First-principles data

Formula; Case; Functional; Remark; Result
interstitial C at the coincidence interface of B20 CoSi(001) with O-terminated α-quartz SiO2(0001); solute coverage 1 atom per 1.54 nm², 8:7 coincidence cell, 0° rotation, SiO₂ strained 2.9% and 1.8%; r2SCAN; "not checked against measurements; an idealized interface, with no sites tried inside the SiO2; the partner has distorted; may not be fully relaxed; the host has moments that may be an artifact; the interface was relaxed in a higher electronic state"; ΔE_seg for the preferred segregation site, vs an interstitial site in bulk CoSi (<0 = bound) -4.07 eV
interstitial N at the coincidence interface of B20 CoSi(001) with Ta-terminated WC-type TaN(0001); most stable interstitial site, one solute atom per 1.54 nm², matched at 8:21 surface cells, rotated by 0°, TaN strained by -0.5% and -1.5%; r2SCAN; "not checked against measurements; an idealized interface, with no sites tried inside the TaN; the host has moments that may be an artifact; the interface was relaxed in a higher electronic state"; segregation energy relative to an interstitial site in bulk CoSi (negative = favourable) -3.88 eV
interstitial O at the coincidence interface of B20 CoSi(001) with Ru(0001); most stable interstitial site, one solute atom per 0.96 nm², matched at 5:15 surface cells, rotated by 11.6°, Ru strained by 2.5% and -1.4%; r2SCAN; "not checked against measurements; an idealized interface, with no sites tried inside the Ru; may not be fully relaxed; the host has moments that may be an artifact; the interface was relaxed in a higher electronic state"; segregation energy relative to an interstitial site in bulk CoSi (negative = favourable) -1.85 eV
interstitial H at the coincidence interface of B20 CoSi(001) with Ti-terminated TiN(111); most stable interstitial site, one solute atom per 1.15 nm², matched at 6:15 surface cells, rotated by 0°, TiN strained by 1.5% and -2.4%; r2SCAN; "not checked against measurements; an idealized interface, with no sites tried inside the TiN; the host has moments that may be an artifact; the interface was relaxed in a higher electronic state"; segregation energy relative to an interstitial site in bulk CoSi (negative = favourable) -1.07 eV